{"compound": "dissociation of adsorbed CH3CHOH into adsorbed CH2CHOH and H on Rh(111)", "method": "harmonic transition-state theory on optB88-vdW//rev-vdW-DF2", "remark": "the same calculation in rev-vdW-DF2 missed its lab check on barriers", "lg(k_fwd/s⁻¹) at 200 °C": 7.3, "lg(k_fwd/s⁻¹) at 300 °C": 8.2, "lg(k_fwd/s⁻¹) at 400 °C": 8.9, "log10 k_b (s⁻¹ per site, unit coverages) at 300 °C": 6.7}
{"compound": "wurtzite Ga0.75Sc0.25N doped with 8.33% La on the cation sites", "system": "unstressed single-domain crystal, disorder represented by a single Ga32Sc12La4N48 quasirandom cell", "method": "HSE06", "remark": "not checked against measurements", "stiffness matrix element C11 [GPa]": 257, "stiffness matrix element C12 [GPa]": 133, "stiffness matrix element C13 [GPa]": 111, "stiffness matrix element C33 [GPa]": 228, "stiffness matrix element C44 [GPa]": 70}